{"compound": "Sr3Hf2O7", "space_group": "No. 68", "system": "(100) facet", "method": "the study of adsorption in HSE06+D4 (starting from r²SCAN's structures)", "HSE06-D4 Ead of F [eV]": 0.253}
{"compound": "cubic LaAlO3", "space_group": "No. 221", "system": "(211) facet", "method": "the study of adsorption in HSE06+D4 (starting from r²SCAN's structures)", "HSE06-D4 Ead of F [eV]": 0.229}
{"compound": "B1 SrO", "system": "(100) facet", "method": "the study of adsorption in HSE06+D4 (starting from r²SCAN's structures)", "HSE06-D4 Ead of F [eV]": 0.906}
{"compound": "Ca3Al2O6", "space_group": "I4/mmm", "system": "(001) surface, slab: large", "method": "the study of adsorption in HSE06+D4 (starting from r²SCAN's structures)", "remark": "at this coverage", "HSE06-D4 Ead of F [eV]": 1.30}
{"compound": "La2Hf2O7 pyrochlore", "system": "(110) facet", "method": "the study of adsorption in HSE06+D4 (starting from r²SCAN's structures)", "HSE06-D4 Ead of F [eV]": -1.717}
{"compound": "SrCa3O4", "space_group": "C2/m", "system": "(31-1) surface", "method": "the study of adsorption in HSE06+D4 (starting from r²SCAN's structures)", "HSE06-D4 Ead of F [eV]": 0.927}
{"compound": "BaCaGa4O8", "space_group": "No. 44", "system": "(110) facet", "method": "the study of adsorption in HSE06+D4 (starting from r²SCAN's structures)", "HSE06-D4 Ead of F [eV]": 0.076}
{"compound": "BaSrHf2O6", "space_group": "No. 225", "system": "(211) facet", "method": "the study of adsorption in HSE06+D4 (starting from r²SCAN's structures)", "HSE06-D4 Ead of F [eV]": -0.167}